Within r2SCAN ΔSCF on r2SCAN+rVV10 geometries, a surface Ti atom (bonded to 5 N, and to C of the adsorbate; 0.1 Å above the adsorbate-free surface's top heavy atom) beside intact adsorbed HCHO on clean (100)-oriented TiN surface (surface concentration Γ = 0.86 nm⁻²) (remark: its lab check passed, but had no case like this; its calibration, in a metal, may not carry over) is found to have a Ti 2p3/2 binding energy (referenced to the Fermi level, calibrated to one measured line) of 455.03 eV.
adsorbed CH3C(CH2)CH3 on Al-terminated NiAl(100) was studied in rev-vdW-DF2, where its change in zero-point vibrational energy (ZPVE) upon adsorption equals -0.02 eV, its sum of net atomic Bader charges over the adsorbate equals -1.39 e, its ΔΦ_ads at an area of 1.0 nm² per adsorbate equals -0.04 eV and its highest harmonic vibrational frequency of the adsorbate equals 2958 cm^-1.